DFT results

1. Si(100)-(2×1):F with one F per dimer atom, etch step (*Si)2(*SiF)SiF + HF(g) → (*Si)2SiF2 + *SiHF (HF breaking the Si-Si dimer bond; biaxially strained by +2%), 1.23 nm² cell: rev-vdW-DF2//r²SCAN+rVV10 (remark: r2SCAN+rVV10 missed its lab check on barriers) activation barrier (from the adsorbed state) 1.34 eV, transition-state energy (relative to the separated reactants) 1.08 eV, reverse barrier 2.63 eV, overall barrier (largest rise from any state to a later one) 1.34 eV
2. alpha-cristobalite SiO$_{2}$ (101) surface, single silanol coverage 4.9 /nm², reaction O-AlMe(OiPr)* + H → O-Al(OiPr)(CH2)* + H2 (hydrogen abstraction by a radical; following O-H* + AlMe2(OiPr) → O-AlMe(OiPr)* + CH4; the grafted Al is bonded to one O and one OH of the surface), 1.63 nm² cell: HSE06-D3(BJ)//r²SCAN+rVV10 (remark: not checked against measurements) activation barrier (from the adsorbed state) 0.27 eV, transition-state energy (relative to the separated reactants) 0.24 eV, reverse barrier (from the adsorbed products) 0.36 eV, overall barrier (largest rise from any state to a later one, desorption included) 0.27 eV